{"formula": "Cu2AgAsS4", "sg": "I-42m, no. 121", "xc": "r²SCAN", "reflectance at 58.4 nm by TDDFT [%]": 9.7, "reflectance at 30.4 nm by TDDFT [%]": 0.27, "depth of absorption at 58.4 nm by TDDFT [nm]": 13.8, "depth of absorption at 30.4 nm by TDDFT [nm]": 36.1}